DFT results

compound & symmetry & case & theory & remark & result & measured \\
\hline
trigonal GaBBi$_2$ & P3m1 & - & PBEsol+D3(BJ) & - & D(E) averaged from about 0.2 eV below to about 0.2 eV above E$_F$ 0.230 states/eV per atom; avg. Fermi velocity v$_F$ 4.265 10⁵ m/s & - \\
monoclinic Ga$_2$Al$_3$P$_3$As$_2$ & Cm & under biaxial strain of -3% in the (100) plane & PBE0@PBE & - & computed band gap 2.4 eV & - \\
orthorhombic TiSiO$_4$ (titanium orthosilicate) & C222$_1$ & at the lattice parameters of GeSiO$_4$ & GGA-PBEsol & - & average nearest-neighbor distance 1.659 Å; average Ti-site bond length (4 nearest neighbors) 1.804 Å & - \\
Zn2BTaAs4 & I-4 & - & GGA-PBEsol & - & average volume per atom 20 Å³ per atom & - \\
rhombohedral InBAsSb & R3m & at 3 GPa & GGA-PBE & - & computed band gap 0.0 eV & - \\
Nb2C & Pnma & +1.5% biaxial strain in the (001) plane & GGA-PBEsol & - & a 11.02 Å; cell parameter along the b axis 3.114 Å; unit-cell parameter c 4.891 Å; D$_{calc}$ 7.831 g cm⁻³; average nearest-neighbor distance 2.176 Å; minimum first-shell distance around C 2.176 Å & unstrained Nb2C (Fe2N type, P63/mmc): density = 7800 kg/m³, or 7.8 g/cm³ \\
cubic LaGa$_6$ & Pm$\bar{3}$m & - & GGA-PBEsol & doubtful: the cell is unstable against strain in DFT & elastic modulus C$_{11}$ 107.4 GPa; elastic modulus C$_{12}$ 14.36 GPa; elastic modulus C$_{44}$ -22.85 GPa & - \\
monoclinic Ge$_3$SiO$_8$ & C2/m & - & DFT-LDA & - & computed band gap 1.6 eV & - \\
rhombohedral Ba$_4$PdO$_6$ & R$\bar{3}$c & under biaxial strain of +1.6% in the (10$\bar{1}$0) plane & MACE-MPA-0 (machine-learned potential) & - & E$_{strained}$ − E$_{unstrained}$ 3.453 meV per atom; average in-plane stress (σ$_{xx}$ + σ$_{yy}$)/2 (tensile > 0) 1.830 GPa & - \\
GaAl2BN4 & P3m1 & - & PET-OMAD-S (machine-learned potential) & - & modulus of rigidity (Hill average) 92.75 GPa; Young's modulus (Voigt–Reuss–Hill average) 243.0 GPa; elastic modulus C$_{11}$ 321.7 GPa; elastic modulus C$_{12}$ 190.9 GPa; elastic modulus C$_{13}$ 100.7 GPa; elastic modulus C$_{33}$ 499.6 GPa & - \\
orthorhombic AlB$_3$P$_4$ & Imm2 & - & HSE06@PBE & - & computed minimum direct band gap 1.531 eV & - \\
HfZrSe$_2$Te$_2$ & - & 2D form, -1% uniaxial strain along the shortest lattice vector & GGA-PBE & - & work function Φ 5.0 eV & - \\